Relaxed structures from a DFT study of an adlayer of MoCp on Si-terminated Mo5Si3(110)

They can include metastable forms and reference structures, such as a clean host or a free molecule. Learned potentials proposed many of the starting structures, and made any amorphous part.

A slab (C25H25Mo35Si24), relaxed in rev-vdW-DF2 with the first 21 atoms held:
109
Lattice="10.0396 0 0 -0.743 10.012 0 0 0 27.5" pbc="T T F"
Si 9.141 0.834 6
Si 7.344 2.503 6
Si 5.547 4.172 6
Si 3.75 5.84 6
Si 1.953 7.509 6
Si 0.156 9.178 6
Mo 6.842 0.161 7.01
Mo 1.4 1.508 7.01
Mo 3.248 3.498 7.01
Mo 7.846 4.845 7.01
Mo -0.346 6.835 7.01
Mo 4.251 8.183 7.01
Si 4.121 0.834 7.129
Si 0.527 4.172 7.129
Si 6.973 7.509 7.129
Mo 8.93 2.409 8.058
Mo 5.758 2.597 8.058
Mo 5.335 5.746 8.058
Mo 2.164 5.935 8.058
Mo 1.741 9.083 8.058
Mo 8.61 9.272 8.058
Mo 5.01 0.015 9.428
Si 0.777 0.824 9.386
Si 7.477 0.827 9.373
Mo 3.226 1.654 9.391
Mo 1.41 3.349 9.423
Si 3.873 4.175 9.4
Si 7.219 4.172 9.368
Mo -0.36 5.009 9.414
Mo 7.852 6.696 9.426
Si 0.268 7.527 9.393
Si 3.62 7.522 9.393
Mo 6.085 8.327 9.439
Mo 8.931 2.417 10.73
Mo 5.732 2.623 10.723
Mo 5.347 5.766 10.749
Mo 2.161 5.946 10.744
Mo 1.726 9.058 10.787
Mo 8.613 9.273 10.791
Mo 6.815 0.234 11.737
Si 4.004 0.797 11.716
Mo 7.837 4.93 11.692
Mo 1.349 1.452 11.776
Mo 3.147 3.398 11.755
Si 0.457 4.155 11.751
Mo -0.371 6.8 11.764
Si 6.992 7.597 11.846
Mo 4.287 8.173 11.802
Si 3.741 5.742 12.746
Si 7.443 2.632 12.78
Si 9.092 0.853 12.908
Si 5.53 4.135 12.92
Si 1.908 7.535 12.869
Si 0.126 9.164 12.926
Mo 5.273 1.764 13.535
H 1.347 2.474 13.724
Mo 1.587 5.178 13.684
Mo 5.923 6.413 13.788
H 3.509 9.29 13.94
H 8.712 5.67 14.461
H 6.193 9.525 14.469
Mo 3.68 7.437 14.559
Mo 0.725 0.897 14.745
C 1.258 3.109 14.738
C 6.155 0.164 14.841
H 9.178 3.787 14.779
H 8.057 8.188 14.818
C 4 9.917 14.76
H 3.462 3.382 15.036
C 0.17 3.993 15.047
C 7.834 5.989 15.008
C 2.455 3.733 15.216
C 7.467 7.349 15.175
C 4.066 1.008 15.365
H 2.984 1.116 15.45
C 6.801 5.168 15.549
C 6.323 1.386 15.561
H 6.791 4.082 15.564
H 7.269 1.837 15.82
C 0.681 5.084 15.813
C 5.038 1.914 15.87
C 2.098 4.902 15.93
C 6.218 7.379 15.881
H 7.499 9.738 15.999
C 5.813 6.028 16.119
H 2.279 8.521 16.089
C 9.218 0.105 16.254
H 0.093 5.881 16.259
H 5.726 8.239 16.325
H -0.274 8.273 16.338
H 4.847 2.819 16.441
H 2.769 5.521 16.512
C -0.384 9.345 16.474
C 9.508 1.465 16.591
H 8.827 2.307 16.618
H 4.951 5.728 16.713
C 2.967 8.056 16.823
C 1.357 0.208 16.976
C 0.823 1.516 17.03
H 4.549 9.666 17.17
H 1.618 9.937 17.279
H 1.351 2.405 17.367
C 3.947 8.854 17.561
H 1.483 6.584 17.715
C 2.37 7.196 17.837
C 4.027 8.387 18.855
C 3.034 7.366 19.033
H 4.725 8.737 19.615
H 2.816 6.846 19.964

A slab (C25H25Mo35Si24), relaxed in rev-vdW-DF2 with the first 21 atoms held:
109
Lattice="10.0396 0 0 -0.743 10.012 0 0 0 27.5" pbc="T T F"
Si 9.141 0.834 6
Si 7.344 2.503 6
Si 5.547 4.172 6
Si 3.75 5.84 6
Si 1.953 7.509 6
Si 0.156 9.178 6
Mo 6.842 0.161 7.01
Mo 1.4 1.508 7.01
Mo 3.248 3.498 7.01
Mo 7.846 4.845 7.01
Mo -0.346 6.835 7.01
Mo 4.251 8.183 7.01
Si 4.121 0.834 7.129
Si 0.527 4.172 7.129
Si 6.973 7.509 7.129
Mo 8.93 2.409 8.058
Mo 5.758 2.597 8.058
Mo 5.335 5.746 8.058
Mo 2.164 5.935 8.058
Mo 1.741 9.083 8.058
Mo 8.61 9.272 8.058
Mo 5.01 0.018 9.435
Si 0.763 0.832 9.387
Si 7.48 0.83 9.381
Mo 3.224 1.652 9.396
Mo 1.409 3.35 9.42
Si 3.877 4.165 9.393
Si 7.226 4.162 9.372
Mo -0.361 5.006 9.415
Mo 7.851 6.699 9.436
Si 0.257 7.531 9.392
Si 3.617 7.529 9.379
Mo 6.088 8.332 9.439
Mo 8.935 2.425 10.738
Mo 5.728 2.612 10.731
Mo 5.37 5.761 10.719
Mo 2.166 5.95 10.71
Mo 1.708 9.081 10.775
Mo 8.606 9.265 10.797
Si 3.994 0.793 11.733
Mo 7.835 4.933 11.7
Mo 4.299 8.163 11.744
Mo 6.803 0.218 11.75
Mo 1.335 1.456 11.779
Mo 3.139 3.405 11.753
Si 0.477 4.176 11.76
Mo -0.336 6.807 11.774
Si 6.991 7.582 11.884
Si 3.754 5.705 12.67
Si 7.44 2.632 12.778
Si 1.951 7.584 12.807
Si 9.082 0.847 12.908
Si 5.531 4.145 12.924
Si 0.119 9.161 12.928
Mo 5.273 1.777 13.535
H 1.374 2.487 13.727
Mo 1.634 5.251 13.78
Mo 5.841 6.426 13.824
H 3.347 9.245 14.23
H 8.668 5.626 14.359
H 6.052 9.446 14.493
Mo 0.721 0.901 14.736
C 1.255 3.109 14.747
H 9.171 3.764 14.728
Mo 3.381 7.082 14.693
C 4.65 0.007 14.784
H 8.072 8.15 14.784
C 6.07 0.147 14.868
C 7.807 5.951 14.931
C 0.151 3.973 15.038
H 3.448 3.409 15.113
C 7.482 7.316 15.152
C 2.43 3.737 15.271
C 4.053 1.134 15.407
H 2.983 1.302 15.512
C 6.332 1.375 15.55
H 6.767 4.054 15.519
C 6.793 5.139 15.522
H 7.309 1.778 15.766
C 0.616 5.05 15.848
C 5.089 1.989 15.876
C 6.275 7.354 15.916
H 7.499 9.72 15.946
C 2.037 4.89 15.999
C 5.85 6.008 16.142
H 2.21 8.451 16.058
C 9.213 0.085 16.223
H -0.004 5.819 16.3
H -0.275 8.257 16.279
H 4.964 2.913 16.435
H 5.796 8.22 16.355
C -0.387 9.326 16.435
C 9.498 1.441 16.584
H 8.813 2.281 16.624
H 2.677 5.467 16.665
H 4.999 5.716 16.758
C 2.849 7.946 16.821
C 1.353 0.185 16.949
C 0.811 1.489 17.026
H 4.511 9.482 17.113
H 1.617 9.92 17.245
H 1.336 2.374 17.377
C 3.86 8.728 17.541
H 1.241 6.627 17.756
C 2.145 7.215 17.878
C 3.849 8.367 18.867
C 2.774 7.433 19.079
H 4.529 8.738 19.632
H 2.491 6.996 20.036

A slab (C25H25Mo35Si24, net moment 0.4 μB), relaxed in rev-vdW-DF2 with the first 21 atoms held:
109
Lattice="10.0396 0 0 -0.743 10.012 0 0 0 27.5" pbc="T T F"
Si 9.141 0.834 6
Si 7.344 2.503 6
Si 5.547 4.172 6
Si 3.75 5.84 6
Si 1.953 7.509 6
Si 0.156 9.178 6
Mo 6.842 0.161 7.01
Mo 1.4 1.508 7.01
Mo 3.248 3.498 7.01
Mo 7.846 4.845 7.01
Mo -0.346 6.835 7.01
Mo 4.251 8.183 7.01
Si 4.121 0.834 7.129
Si 0.527 4.172 7.129
Si 6.973 7.509 7.129
Mo 8.93 2.409 8.058
Mo 5.758 2.597 8.058
Mo 5.335 5.746 8.058
Mo 2.164 5.935 8.058
Mo 1.741 9.083 8.058
Mo 8.61 9.272 8.058
Mo 4.987 -0.001 9.428
Si 0.758 0.83 9.39
Si 7.471 0.821 9.365
Mo 3.221 1.642 9.418
Mo 1.413 3.347 9.421
Si 3.878 4.177 9.377
Si 7.229 4.174 9.388
Mo -0.358 5.01 9.4
Mo 7.85 6.683 9.428
Si 0.289 7.526 9.397
Si 3.632 7.494 9.369
Mo 6.081 8.318 9.413
Mo 5.744 2.571 10.705
Mo 2.183 5.972 10.746
Mo 8.896 2.397 10.765
Mo 5.343 5.724 10.777
Mo 1.746 9.092 10.8
Mo 8.603 9.249 10.778
Mo 6.848 0.147 11.69
Mo 3.122 3.547 11.712
Si 0.397 4.141 11.71
Mo -0.363 6.743 11.739
Mo 4.261 8.24 11.687
Si 4.119 0.913 11.824
Mo 1.38 1.465 11.77
Mo 7.827 4.849 11.802
Si 6.967 7.523 11.782
Si 7.262 2.459 12.85
Si 5.356 3.973 12.792
Si 9.101 0.866 12.854
Si 0.031 9.106 12.864
Si 3.909 5.968 12.962
Si 1.913 7.521 12.96
Mo 1.686 5.13 13.531
H 1.212 2.553 13.727
Mo 2.31 9.847 13.8
Mo 6.334 6.155 13.879
H 5.294 9.496 14.142
H 7.556 8.838 14.274
H 9.271 6.783 14.372
Mo 0.679 0.95 14.726
C 1.279 3.194 14.736
H 9.297 4.136 14.731
C 4.399 9.661 14.737
H 5.005 1.878 14.771
Mo 6.679 3.86 14.759
C 8.304 6.84 14.867
C 7.409 7.936 14.855
H 3.517 3.261 14.96
C 0.301 4.209 15.039
C 4.594 0.912 15.082
C 2.553 3.725 15.129
H 3.727 7.574 15.213
C 3.576 8.645 15.307
H 7.851 0.186 15.602
C 0.952 5.279 15.728
C 7.726 5.834 15.715
C 6.329 7.641 15.729
C 2.346 4.978 15.776
C 3.457 0.686 15.92
C 8.802 0.461 16.038
H 8.615 2.666 16.014
H 5.556 8.323 16.04
H 8.252 4.975 16.14
H 0.483 6.166 16.144
C 2.559 9.278 16.052
H 3.129 5.578 16.234
C 9.187 1.791 16.293
C 6.499 6.341 16.254
H 2.936 1.458 16.469
H 9.089 8.533 16.531
C 9.087 9.618 16.542
H 6.498 2.042 16.599
H 1.792 8.738 16.595
H 4.077 3.147 16.945
C 0.401 1.779 16.966
C 6.336 3.062 16.979
H 5.875 5.847 16.995
C 0.769 0.427 17.152
H 0.952 2.649 17.315
C 5.005 3.464 17.401
H 1.64 0.091 17.701
H 8.31 3.463 18.038
C 7.235 3.62 17.984
C 5.11 4.275 18.518
C 6.495 4.37 18.877
H 4.282 4.749 19.045
H 6.894 4.939 19.716

A slab (C25H25Mo35Si24), relaxed in rev-vdW-DF2 with the first 21 atoms held:
109
Lattice="10.0396 0 0 -0.743 10.012 0 0 0 27.5" pbc="T T F"
Si 9.141 0.834 6
Si 7.344 2.503 6
Si 5.547 4.172 6
Si 3.75 5.84 6
Si 1.953 7.509 6
Si 0.156 9.178 6
Mo 6.842 0.161 7.01
Mo 1.4 1.508 7.01
Mo 3.248 3.498 7.01
Mo 7.846 4.845 7.01
Mo -0.346 6.835 7.01
Mo 4.251 8.183 7.01
Si 4.121 0.834 7.129
Si 0.527 4.172 7.129
Si 6.973 7.509 7.129
Mo 8.93 2.409 8.058
Mo 5.758 2.597 8.058
Mo 5.335 5.746 8.058
Mo 2.164 5.935 8.058
Mo 1.741 9.083 8.058
Mo 8.61 9.272 8.058
Mo 4.986 0 9.428
Si 0.757 0.83 9.39
Si 7.47 0.821 9.365
Mo 3.22 1.642 9.418
Mo 1.412 3.348 9.42
Si 3.878 4.178 9.377
Si 7.229 4.175 9.389
Mo -0.359 5.01 9.4
Mo 7.849 6.684 9.429
Si 0.289 7.526 9.397
Si 3.631 7.495 9.37
Mo 6.08 8.318 9.414
Mo 5.742 2.572 10.705
Mo 2.183 5.972 10.745
Mo 8.894 2.397 10.765
Mo 5.342 5.725 10.779
Mo 1.744 9.093 10.8
Mo 8.601 9.249 10.778
Mo 6.846 0.148 11.69
Mo 3.117 3.543 11.71
Si 0.396 4.141 11.708
Mo -0.364 6.745 11.738
Mo 4.259 8.241 11.687
Si 4.118 0.913 11.824
Mo 1.378 1.465 11.77
Mo 7.827 4.851 11.805
Si 6.966 7.523 11.784
Si 5.35 3.972 12.793
Si 9.096 0.867 12.854
Si 7.26 2.463 12.851
Si 0.025 9.106 12.866
Si 3.903 5.968 12.962
Si 1.91 7.525 12.959
Mo 1.679 5.134 13.529
H 1.196 2.56 13.727
Mo 2.303 9.851 13.8
Mo 6.326 6.156 13.879
H 5.284 9.496 14.149
H 7.541 8.841 14.283
H 9.259 6.789 14.379
Mo 0.671 0.955 14.726
C 1.267 3.201 14.734
H 9.286 4.147 14.726
C 4.389 9.662 14.743
H 4.996 1.881 14.774
Mo 6.668 3.862 14.758
C 8.292 6.843 14.874
C 7.395 7.937 14.863
H 3.505 3.265 14.957
C 0.29 4.218 15.036
C 4.584 0.915 15.085
C 2.542 3.73 15.128
H 3.713 7.577 15.218
C 3.563 8.649 15.311
H 7.84 0.196 15.598
C 0.943 5.286 15.726
C 7.714 5.833 15.717
C 6.312 7.638 15.733
C 2.336 4.982 15.775
C 3.443 0.69 15.919
C 8.79 0.47 16.035
H 8.607 2.675 16.005
H 5.538 8.317 16.044
H 8.24 4.975 16.141
H 0.475 6.175 16.142
C 2.544 9.283 16.053
H 3.121 5.581 16.234
C 9.177 1.8 16.288
C 6.485 6.337 16.256
H 2.924 1.463 16.468
H 9.074 8.542 16.534
C 9.074 9.627 16.543
H 6.491 2.043 16.6
H 1.774 8.745 16.593
H 4.068 3.148 16.936
C 0.389 1.788 16.964
C 6.327 3.062 16.979
H 5.861 5.84 16.996
C 0.755 0.436 17.153
H 0.941 2.658 17.313
C 4.994 3.463 17.397
H 1.625 0.1 17.704
H 8.297 3.464 18.044
C 7.222 3.62 17.988
C 5.095 4.271 18.516
C 6.479 4.368 18.88
H 4.264 4.743 19.041
H 6.875 4.935 19.721

A slab (C30H30Mo36Si24), relaxed in rev-vdW-DF2 with the first 21 atoms held:
120
Lattice="10.0396 0 0 -0.743 10.012 0 0 0 27.5" pbc="T T F"
Si 9.141 0.834 6
Si 7.344 2.503 6
Si 5.547 4.172 6
Si 3.75 5.84 6
Si 1.953 7.509 6
Si 0.156 9.178 6
Mo 6.842 0.161 7.01
Mo 1.4 1.508 7.01
Mo 3.248 3.498 7.01
Mo 7.846 4.845 7.01
Mo -0.346 6.835 7.01
Mo 4.251 8.183 7.01
Si 4.121 0.834 7.129
Si 0.527 4.172 7.129
Si 6.973 7.509 7.129
Mo 8.93 2.409 8.058
Mo 5.758 2.597 8.058
Mo 5.335 5.746 8.058
Mo 2.164 5.935 8.058
Mo 1.741 9.083 8.058
Mo 8.61 9.272 8.058
Si 3.896 4.173 9.349
Si 7.454 0.851 9.367
Mo 3.24 1.657 9.421
Mo 1.432 3.343 9.397
Si 7.228 4.145 9.394
Mo 9.658 4.973 9.413
Mo 7.849 6.669 9.449
Si 0.265 7.496 9.37
Si 3.621 7.504 9.399
Mo 6.074 8.326 9.424
Mo 4.262 10.008 9.401
Si 0.784 0.871 9.453
Mo 1.66 9.094 10.742
Mo 8.588 9.274 10.72
Mo 8.878 2.366 10.803
Mo 5.763 2.595 10.774
Mo 5.321 5.716 10.752
Mo 2.147 5.939 10.754
Mo 6.769 0.091 11.693
Si 4.175 0.843 11.723
Mo 3.245 3.527 11.715
Si 0.557 4.174 11.666
Mo 7.782 4.823 11.804
Mo -0.389 6.826 11.813
Si 6.939 7.513 11.77
Mo 4.216 8.181 11.805
Mo 1.503 1.731 12.02
Si 3.658 5.878 12.802
Si 1.834 7.4 12.819
Si 0.129 9.215 12.788
Si 9.063 0.748 12.865
Si 5.491 4.154 12.873
Si 7.175 2.349 12.996
H -0.556 7.774 13.36
C 9.536 5.543 13.535
Mo 2.378 9.738 13.607
Mo 9.483 3.125 13.696
C 2.752 2.607 13.817
H 7.283 5.514 13.857
H 8.028 8.537 13.922
H 5.618 9.793 13.902
H 2.76 3.692 14.102
C 8.295 5.108 14.089
C 1.45 1.949 14.19
Mo 5.66 6.973 14.171
H 1.549 5.09 14.296
C 0.48 4.955 14.419
C 3.795 1.743 14.463
H 4.862 1.982 14.469
C 7.42 8.705 14.802
C 6.108 9.374 14.795
H 0.758 2.565 14.895
Mo 3.128 7.51 14.937
Mo 4.52 5.123 14.974
C 1.806 0.801 15.075
Mo 8.277 0.945 15.307
C 8.468 4.4 15.31
C 3.179 0.921 15.459
H 1.013 0.275 15.593
C -0.176 4.361 15.553
H 0.242 6.919 15.675
C 7.319 7.596 15.742
C 5.226 8.584 15.653
H 7.646 4.11 15.945
H 5.754 3.373 15.988
H 8.134 6.929 16.018
H 4.36 9.086 16.095
C 1.184 7.028 16.196
H 3.674 0.494 16.328
C 6.044 7.591 16.333
H 0.303 3.971 16.448
H 2.059 4.938 16.363
C 2.138 6.008 16.513
C 1.667 8.245 16.744
C 5.269 3.93 16.815
H 1.142 9.188 16.768
H 3.334 2.776 17.009
H 0.593 1.731 17.123
C 9.595 1.416 17.2
C 3.202 6.602 17.241
H 5.748 6.981 17.181
C 9.132 0.073 17.304
C 8.469 2.275 17.327
H 8.99 9.18 17.308
H 8.506 3.35 17.425
C 2.902 7.979 17.381
C 7.723 0.137 17.496
C 7.303 1.485 17.488
C 4.092 3.402 17.477
H 6.293 1.851 17.654
H 6.989 5.11 17.704
H 4.024 6.065 17.709
H 6.333 9.3 17.657
C 6.027 4.617 17.838
H 3.507 8.707 17.92
C 4.114 3.814 18.803
C 5.311 4.564 19.026
H 3.343 3.615 19.547
H 5.604 5.026 19.968

A slab (C30H30Mo36Si24), relaxed in rev-vdW-DF2 with the first 21 atoms held:
120
Lattice="10.0396 0 0 -0.743 10.012 0 0 0 27.5" pbc="T T F"
Si 9.141 0.834 6
Si 7.344 2.503 6
Si 5.547 4.172 6
Si 3.75 5.84 6
Si 1.953 7.509 6
Si 0.156 9.178 6
Mo 6.842 0.161 7.01
Mo 1.4 1.508 7.01
Mo 3.248 3.498 7.01
Mo 7.846 4.845 7.01
Mo -0.346 6.835 7.01
Mo 4.251 8.183 7.01
Si 4.121 0.834 7.129
Si 0.527 4.172 7.129
Si 6.973 7.509 7.129
Mo 8.93 2.409 8.058
Mo 5.758 2.597 8.058
Mo 5.335 5.746 8.058
Mo 2.164 5.935 8.058
Mo 1.741 9.083 8.058
Mo 8.61 9.272 8.058
Si 7.469 0.851 9.349
Si 0.296 7.492 9.329
Si 0.76 0.857 9.398
Mo 3.23 1.647 9.445
Mo 1.42 3.338 9.402
Si 3.855 4.176 9.402
Mo -0.365 4.993 9.385
Mo 7.854 6.67 9.431
Mo 6.077 8.325 9.421
Mo 4.27 10.003 9.385
Si 7.232 4.175 9.474
Si 3.643 7.514 9.457
Mo 1.707 9.047 10.718
Mo 8.613 9.237 10.693
Mo 8.878 2.389 10.799
Mo 5.679 2.593 10.756
Mo 5.314 5.71 10.786
Mo 2.193 5.962 10.799
Mo 6.858 0.173 11.637
Si 0.509 4.172 11.644
Si 4.211 0.685 11.719
Mo -0.348 6.797 11.677
Si 6.986 7.555 11.741
Mo 1.407 1.533 11.819
Mo 3.104 3.529 11.875
Mo 4.35 8.18 12.046
Mo 7.943 4.95 12.109
Si 0.028 9.082 12.738
Si 5.427 4.065 12.766
Si 9.023 0.579 12.859
Si 7.167 2.393 12.878
Si 1.865 7.506 12.87
Si 3.519 5.813 13.258
H 2.868 4.31 13.484
Mo 5.873 6.336 13.618
C 2.76 2.184 13.66
Mo 9.524 2.919 13.704
H 4.938 9.242 13.69
Mo 2.088 9.924 13.658
C 9.255 6.101 13.801
H 5.031 1.895 13.883
H 1.195 5.068 13.873
H 9.127 7.185 13.988
C 4.027 1.7 14.243
C 8.007 5.41 14.264
C 4.969 8.261 14.309
C 0.397 5.461 14.525
C 1.769 1.761 14.631
H 0.641 1.719 14.707
H 7.158 8.647 14.663
H 7.325 6.107 14.854
C 6.282 8.029 14.907
Mo 8.109 1.421 14.976
C 8.434 4.366 15.2
C -0.197 4.376 15.359
Mo 1.804 7.048 15.438
C 3.969 8.042 15.425
H 3.086 8.735 15.411
C 3.793 1.03 15.465
H 5.515 3.311 15.473
C 2.391 1.024 15.674
H 7.713 3.942 15.883
Mo 4.17 5.951 15.938
H 2.825 3.29 15.991
H -0.156 9.215 15.959
H 4.559 0.661 16.14
H 0.342 3.866 16.16
H 8.886 6.754 16.203
C 6.008 7.435 16.226
C 4.99 3.84 16.261
H 1.873 0.636 16.534
C 0.283 8.418 16.547
C 3.594 3.793 16.559
C -0.236 7.114 16.653
C 4.687 7.807 16.689
H 8.009 8.952 16.798
H 5.464 9.779 16.818
H 6.805 7.151 16.915
C 7.678 9.971 16.914
C 7.075 0.394 16.954
C 9.245 1.097 17.132
H 0.283 1.113 17.238
C 7.054 1.781 17.202
C 5.599 4.674 17.246
C 8.403 2.217 17.313
H 6.655 4.916 17.317
C 1.514 8.446 17.277
H 6.167 2.372 17.372
C 0.676 6.324 17.423
H 2.173 9.294 17.43
H 8.739 3.224 17.546
C 3.36 4.579 17.717
H 0.526 5.284 17.691
H 4.396 8.161 17.683
C 1.736 7.161 17.839
C 4.591 5.14 18.136
H 2.404 4.704 18.211
H 2.556 6.904 18.497
H 4.749 5.794 18.991

A slab (C30H30Mo36Si24), relaxed in rev-vdW-DF2 with the first 21 atoms held:
120
Lattice="10.0396 0 0 -0.743 10.012 0 0 0 27.5" pbc="T T F"
Si 9.141 0.834 6
Si 7.344 2.503 6
Si 5.547 4.172 6
Si 3.75 5.84 6
Si 1.953 7.509 6
Si 0.156 9.178 6
Mo 6.842 0.161 7.01
Mo 1.4 1.508 7.01
Mo 3.248 3.498 7.01
Mo 7.846 4.845 7.01
Mo -0.346 6.835 7.01
Mo 4.251 8.183 7.01
Si 4.121 0.834 7.129
Si 0.527 4.172 7.129
Si 6.973 7.509 7.129
Mo 8.93 2.409 8.058
Mo 5.758 2.597 8.058
Mo 5.335 5.746 8.058
Mo 2.164 5.935 8.058
Mo 1.741 9.083 8.058
Mo 8.61 9.272 8.058
Mo 5.027 0.015 9.368
Si 0.759 0.84 9.367
Si 7.481 0.843 9.411
Mo 3.226 1.672 9.365
Si 3.87 4.153 9.432
Si 7.23 4.165 9.403
Mo -0.354 4.995 9.438
Mo 7.875 6.692 9.423
Si 0.281 7.506 9.388
Si 3.627 7.504 9.374
Mo 6.096 8.353 9.428
Mo 1.419 3.344 9.463
Mo 5.336 5.758 10.708
Mo 1.73 9.092 10.721
Mo 8.915 2.422 10.801
Mo 5.77 2.594 10.791
Mo 2.224 5.91 10.794
Mo 8.617 9.332 10.773
Si 4.096 0.879 11.606
Mo -0.278 6.838 11.742
Si 6.966 7.465 11.746
Mo 1.427 1.506 11.797
Si 0.495 4.169 11.802
Mo 7.864 4.9 11.829
Mo 4.241 8.37 11.769
Mo 6.811 0.176 11.853
Mo 3.201 3.396 11.949
Si 5.551 4.208 12.77
Si 4.03 6.135 12.824
Si 2.037 7.583 12.829
Si 0.209 9.153 12.816
Si 9.213 0.87 12.88
Si 7.374 2.55 12.914
H 3.871 8.749 13.526
H 8.689 5.074 13.735
Mo 1.821 5.198 13.686
Mo 7.969 8.523 13.7
C 4.912 9.415 13.747
C 2.182 2.029 13.817
H 2.834 1.198 14.083
H 4.688 1.459 14.073
C 0.727 1.73 14.06
H 9.304 3.413 14.201
C 5.208 0.609 14.51
C 8.023 5.533 14.497
C 2.457 3.255 14.637
H 5.973 7.617 14.631
Mo 7.411 0.731 14.661
H 0.653 0.824 14.678
Mo 4.147 4.696 14.72
C 0.104 2.889 14.808
H 0.521 5.883 14.821
Mo 0.44 7.648 14.789
C 5.732 8.687 14.765
C 8.439 6.807 15.038
C 1.202 3.749 15.23
H 6.42 4.059 15.164
H 2.979 0.011 15.341
H 3.28 3.014 15.365
C 7.163 4.855 15.429
Mo 8.312 2.825 15.81
H 3.313 7.584 15.782
C 5.449 0.426 15.898
C 1.754 9.208 15.862
C 2.335 7.93 16.112
C 5.518 9.293 16.068
H 1.198 4.205 16.222
C 7.699 6.912 16.286
H 2.866 5.116 16.423
H 0.544 0.082 16.511
C 6.944 5.79 16.51
C 0.48 9.255 16.506
H 5.123 1.119 16.67
C 1.413 7.195 16.916
H 7.702 7.788 16.93
C 3.735 4.778 17.025
H 5.875 8.897 17.015
H 3.386 2.526 17.212
C 0.293 8.016 17.171
H 0.762 2.007 17.313
H 6.272 5.629 17.346
H 1.558 6.2 17.322
H 8.78 0.162 17.353
C 8.686 1.235 17.486
C 9.749 2.197 17.505
C 3.79 3.449 17.63
C 7.491 1.924 17.848
H -0.555 7.727 17.779
C 9.205 3.46 17.879
H 4.245 6.771 17.944
H 6.513 1.484 17.997
H -0.29 4.398 17.96
C 4.211 5.687 18.042
C 7.811 3.285 18.079
H 7.096 4.046 18.372
C 4.366 3.564 18.884
C 4.616 4.951 19.144
H 4.562 2.744 19.575
H 5.042 5.355 20.062

A slab (C30H30Mo36Si24, net moment 0.7 μB), relaxed in rev-vdW-DF2 with the first 21 atoms held:
120
Lattice="10.0396 0 0 -0.743 10.012 0 0 0 27.5" pbc="T T F"
Si 9.141 0.834 6
Si 7.344 2.503 6
Si 5.547 4.172 6
Si 3.75 5.84 6
Si 1.953 7.509 6
Si 0.156 9.178 6
Mo 6.842 0.161 7.01
Mo 1.4 1.508 7.01
Mo 3.248 3.498 7.01
Mo 7.846 4.845 7.01
Mo -0.346 6.835 7.01
Mo 4.251 8.183 7.01
Si 4.121 0.834 7.129
Si 0.527 4.172 7.129
Si 6.973 7.509 7.129
Mo 8.93 2.409 8.058
Mo 5.758 2.597 8.058
Mo 5.335 5.746 8.058
Mo 2.164 5.935 8.058
Mo 1.741 9.083 8.058
Mo 8.61 9.272 8.058
Si 7.471 0.847 9.344
Si 0.297 7.493 9.341
Si 0.758 0.842 9.356
Mo 3.224 1.647 9.43
Mo 1.415 3.338 9.383
Si 3.874 4.166 9.389
Mo -0.365 4.987 9.416
Mo 7.86 6.669 9.448
Si 3.642 7.516 9.444
Mo 6.085 8.319 9.426
Mo 4.275 10.009 9.4
Si 7.231 4.184 9.459
Mo 1.736 9.047 10.729
Mo 8.622 9.249 10.698
Mo 8.855 2.402 10.801
Mo 5.726 2.607 10.756
Mo 5.306 5.695 10.807
Mo 2.199 5.912 10.761
Mo 6.868 0.17 11.633
Si 4.197 0.771 11.726
Mo 1.335 1.482 11.681
Si 0.557 4.107 11.664
Mo -0.341 6.848 11.72
Mo 3.152 3.423 11.805
Si 6.994 7.549 11.769
Mo 4.384 8.197 11.987
Mo 7.902 4.938 12.083
Si 9.05 0.637 12.846
Si 5.427 4.054 12.816
Si 1.961 7.519 12.774
Si 0.072 9.136 12.786
Si 7.144 2.377 12.915
Si 3.541 5.718 13.066
C 9.363 5.921 13.689
Mo 5.913 6.366 13.732
H 9.405 7.089 13.654
H 4.83 9.261 13.651
Mo 2.148 9.999 13.658
Mo 9.414 2.997 13.768
H 2.854 3.3 13.776
H 1.241 4.783 13.963
C 2.926 2.226 14.134
H 5.165 1.902 14.303
C 8.054 5.538 14.252
C 4.927 8.282 14.258
C 0.402 5.268 14.521
C 4.152 1.65 14.615
H 7.604 6.484 14.69
H 7.112 8.798 14.667
H 0.769 1.747 14.837
C 6.259 8.125 14.846
C 1.865 1.601 14.883
Mo 8.12 1.359 14.986
Mo 1.877 6.895 15.123
C 8.334 4.497 15.246
C 3.939 7.942 15.347
C -0.31 4.383 15.469
H 3.004 8.561 15.46
C 3.851 0.746 15.66
C 2.437 0.712 15.827
Mo 4.087 5.82 15.783
H 7.544 4.141 15.901
C 6.026 7.301 16.047
H 0.243 8.441 16.011
H 2.306 3.358 16.115
H 5.002 2.986 16.15
H 4.592 0.226 16.256
H 0.16 3.922 16.338
H 1.887 0.134 16.559
C 4.685 7.627 16.556
C 4.439 3.698 16.731
C 3.029 3.93 16.677
H 6.84 7.014 16.717
C 0.58 7.76 16.814
H 8.374 9.018 16.815
H 8.871 6.338 16.877
C 7.909 9.994 16.916
C 7.262 0.252 17.017
H 5.726 9.535 16.951
C 9.334 1.224 17.075
H 0.368 1.372 17.127
C 7.076 1.637 17.224
C 8.364 2.236 17.27
H 6.13 2.123 17.429
C -0.362 6.833 17.409
H 8.575 3.277 17.49
C 4.99 4.639 17.633
C 2.714 5.006 17.553
H 4.439 7.967 17.562
H 1.722 5.395 17.782
H 2.241 8.931 17.846
H 6.046 4.751 17.877
C 1.432 8.204 17.91
C 3.929 5.443 18.142
C -0.053 6.68 18.749
H 4.02 6.242 18.87
C 1.064 7.524 19.057
H 9.472 6.028 19.456
H 1.545 7.609 20.03
